DFT (PBE) predicts that a (010)-oriented Fe2 Mn1 surface in #65 (8.0 Å slab) has a surface energy of 2.5 J/m2.